First-principles data

crystal  symmetry  case  theory  remark  result
B5N3Sb2  Imm2, #44  -  r2SCAN  -  formation energy from the elements -0.01 eV/atom
Hf3Zn2Ga  P-3m1  -  r2SCAN+SOC  -  formation energy from the elements -0.28 eV/atom
Cd2Zr2Zn  I4/mmm  on the lattice of Mg2Zr2Zn  PBEsol  -  electron-phonon resistivity at 300 K 26.9 micro-ohm cm
Cd5SSe3Te  R3m  +1.2% uniaxial strain along [11-20]  Stillinger-Weber (force field)  -  total energy per atom referenced to zero strain 0.913 meV/atom; longitudinal stress in uniaxial tension (+) or compression (−) 0.869 GPa
TaRh  Pmma, #51  -  PET-OMAD-S (machine-learned potential)  -  volume per atom 15.4 Å³/atom
InGa2NAs2  Imm2, #44  [100]–[001] shear strain: +3.38%  r2SCAN  without LO-TO splitting  ω_max(Γ) 444 1/cm
CuGePO  R3m, #160  -  r2SCAN+SOC  -  volume per atom 15.7 Å³/atom
Zr3Mo  Imma, #74  -  r2SCAN  -  volume per atom 20.9 Å³/atom